Simulation summary

## B on Si's site with added H near the interface of HfO2/SiO2 on Si0.75Ge0.25(001) strained to Si, 0.0 Å into the Si0.75Ge0.25 from interface 1, the upper (001) face of Si0.75Ge0.25 against SiO2
HISS results
remark: one site in one model; one charge is only metastable; the same calculation in HSE06 missed its lab check
transition level above valence band of Si0.75Ge0.25 (0/-2): 1.99 eV

## Si vacancy close to the SiO2/strained Si0.75Ge0.25(110) interface (in-plane lattice constant of Si), 8.7 Å deep in Si0.75Ge0.25, measured from interface 1, 4-fold coordinated by Si
HISS results
remark: one site in one model; a nearby site is lower; a lower state of another sort isn't counted; the same calculation in HSE06 missed its lab check
transition level above valence band of Si0.75Ge0.25 (0/-1): 0.70 eV
transition level above valence band of Si0.75Ge0.25 (-1/-2): 0.91 eV

## Pt on Si's site near the interface of pseudomorphic Si0.75Ge0.25 on Si(001), 2.1 Å deep in Si0.75Ge0.25, measured from interface 1, 4-fold coordinated by Si
r²SCAN results
remark: one site in one model
transition level above valence band of Si0.75Ge0.25 (0/-1): 0.46 eV